Calculated properties

At the transition-state theory on r2SCAN+rVV10 level, the reaction Ru(dmbd)(CO)3 → Ru(dmbd)(CO)2* + CO (Ru(dmbd)(CO)3 = tricarbonyl(2,3-dimethylbutadiene)ruthenium) on Cl-terminated monoclinic HfO2(-111) (2.3 terminal and 6.9 bridging Cl nm⁻²) (surface cell area 1.31 nm², p = 10 Pa) (remark: this method missed its lab check on sticking probabilities; includes the strain of a crowded layer) shows an E_a(from adsorbed state, 250 °C) in the Arrhenius rate law of 1.72 eV, a log10 of the frequency factor for reaction of the adsorbed molecule in s⁻¹ at 250 °C of 14.0, a log10 of the rate constant from the adsorbed state in s⁻¹ at 250 °C of -2.5, a common logarithm of the rate coefficient for the reverse process (per second) at 250 °C of 8.9 and a log10 of the reactive uptake coefficient at 250 °C of -15.7.